formula & space group & functional & states at the Fermi level per eV per atom of its element (Zr 4d) & states at the Fermi level per eV per atom of its element (Cu 3d) & states at the Fermi level per eV per atom of its element (Si 3p) \\
\hline
Cu1 Si2 Zr2 & C2/m & r2SCAN & 0.77 & 0.12 & 0.14 \\